Computed values

With r2SCAN+SOC, we obtain for the (11-20) surface of Pd2AsTe (P-6m2) (9.9 Å film) a work function Φ of 4.9 eV.
With HISS, we obtain for trigonal TaSn2SSe5 (P3m1) an electronic DOS in a window of about ±0.4 eV centered on the Fermi energy of 0.193 states/eV per atom.